formula; space group; system; theory; remark; Q at fixed vacancy concentration [eV]
VN; P6̄m2; vacancy-mediated Sc diffusion, on V's site, paired with a vacancy of V; RPBE on r2SCAN geometries; "the same calculation in r2SCAN missed its lab check; a structure wasn't relaxed in its final electronic state"; 1.80
Nb₄N₃; I4/mmm; vacancy-mediated Os diffusion, on Nb's site, paired with a vacancy of Nb; PBEsol on r2SCAN geometries; the same calculation in r2SCAN missed its lab check; 3.08
IrAl; Pm3̄m; vacancy-mediated Mg diffusion, on Ir's site, paired with a vacancy of Ir; RPBE on r2SCAN geometries; "the same calculation in r2SCAN missed its lab check; an upper bound"; 4.37
AuAl₂; Fm3̄m; vacancy-mediated Co diffusion, on Al's site, paired with a vacancy of Al; RPBE on r2SCAN geometries; the same calculation in r2SCAN missed its lab check; 0.58